perturbation theory (r2SCAN) gives Ge2TeSe in R3m (temperature: 600, bands: hse06, carriers: holes, doping: 19) an ion-clamped dielectric constant passed to AMSET of 29.7.

perturbation theory (r2SCAN) predicts that ScNaTe2 in R-3m (temperature: 600, bands: hse06, carriers: electrons, doping: 19) has an ion-clamped dielectric constant passed to AMSET of 8.0.

DFT (r2SCAN) gives AlCuTeSe in Pmm2 (temperature: 300, carriers: holes, doping: 19) an ion-clamped dielectric constant passed to AMSET of 7.8, an εs (AMSET input) of 9.8, an effective polar optical phonon energy ħω_po of 36 meV and a P-wave modulus M as provided to AMSET of 102 GPa.

DFT (r2SCAN) gives Ga2ZnGeN4 in P-42m (temperature: 300, carriers: holes, doping: 19) an ion-clamped dielectric constant passed to AMSET of 5.6, an εs (AMSET input) of 10.0, an effective polar optical phonon energy ħω_po of 87 meV and a P-wave modulus M as provided to AMSET of 338 GPa.

perturbation theory (r2SCAN) gives SnGeP4 in Pnma (temperature: 300, bands: hse06, carriers: holes, doping: 19) an ion-clamped dielectric constant passed to AMSET of 9.6.

perturbation theory (r2SCAN) predicts that YSeF in P-6m2 (temperature: 300, bands: hse06, carriers: holes, doping: 19) has an ion-clamped dielectric constant passed to AMSET of 5.9.

DFT (r2SCAN) gives In3CaP3 in P3m1 (temperature: 300, carriers: holes, doping: 19) an ion-clamped dielectric constant passed to AMSET of 10.0, an εs (AMSET input) of 15.9, an effective polar optical phonon energy ħω_po of 37 meV and a P-wave modulus M as provided to AMSET of 111 GPa.

perturbation theory (r2SCAN) gives BeO in Pbca (temperature: 300, bands: hse06, carriers: holes, doping: 19) an ion-clamped dielectric constant passed to AMSET of 2.9.

perturbation theory (r2SCAN) predicts that Y2CI2 in P-3m1 (temperature: 300, bands: hse06, carriers: electrons, doping: 19) has an ion-clamped dielectric constant passed to AMSET of 7.7.

perturbation theory (r2SCAN) gives beta-Si3N4 (temperature: 300, bands: hse06, carriers: electrons, doping: 19) an ion-clamped dielectric constant passed to AMSET of 4.0.

perturbation theory (r2SCAN) gives rock-salt BaTe (temperature: 300, bands: hse06, carriers: electrons, doping: 19) an ion-clamped dielectric constant passed to AMSET of 5.4.

perturbation theory (r2SCAN) predicts that ZnLi4N2 in R-3m has an ion-clamped dielectric constant passed to AMSET of 5.1.

DFT (r2SCAN) gives SnHgLi2Te4 in I-4 (temperature: 300, carriers: electrons, doping: 19) an ion-clamped dielectric constant passed to AMSET of 7.5.